Calculated properties

formula & symmetry & case & functional & remark & result \\
\hline
YMn2B2 & I4/mmm & (100) surface, 3.4 Å film & PBEsol+SOC & - & surface energy 2.54 J/m² \\
ordered Pt3Si0.5Ge0.5 & I-42m & - & HSE12s & - & energy of mixing from Pt3Ge and Pt3Si in the I4/mcm structure 1.537 meV/atom \\
AlCo3(1 1 0) surface & Fm-3m & t_film = 4.0 Å & PBEsol+SOC & - & surface energy 2.29 J/m² \\
Ni2PdFe2 & P4/mbm & - & TASK & - & net moment 1.63 μB per atom \\
PdCu4Zn5 & P4/mmm & (110) surface, 4.2 Å film & DFT-r2SCAN & doubtful: the cells may differ in a second way, such as a distortion that only some of them made, so their differences needn't come from the stated change & work function 4.56 eV \\
AgPd3Hf2 & P4mm & Hf_Pd⁰ (next to 1 Ag, 5 Hf and 4 Pd), supercell of 24 atoms & DFT (LDA) & - & density of states within about 0.4 eV of the Fermi level 0.543 states/eV per atom \\
AgPS4 & P-1 & Se_P, 1-in-6 replacement & rVV10 & - & calculated widest gap near the Fermi level 0.279 eV; calculated gap between filled and empty levels 0.000 eV \\
A15 Mo$_3$Al & Pm$\bar{3}$n, cubic & bismuth substituting for aluminum, sublattice concentration 1/8 & DFT (LDA) & - & density of states within about 0.4 eV of the Fermi level 0.484 states/eV per atom \\
V2Mo2S7Se & P1 & Bi_Mo (next to 5 S and 1 Se), 1-in-4 replacement & DFT-r2SCAN & - & density of states within about 0.4 eV of the Fermi level 0.455 states/eV per atom \\
ordered Sr0.5Ca0.5O(1 1 0) surface & P4/mmm & t_film = 17.4 Å & DFT-PBEsol & - & calculated smallest direct gap 2.682 eV \\
SnNbK2O6 & Fm-3m & V_Sn⁰, supercell of 40 atoms & DFT-r2SCAN & - & density of states within about 0.4 eV of the Fermi level 0.316 states/eV per atom \\
HfIn2 & P4/mmm & neutral Hf vacancy, 24-atom cell & DFT-PBEsol & - & density of states within about 0.4 eV of the Fermi level 0.715 states/eV per atom \\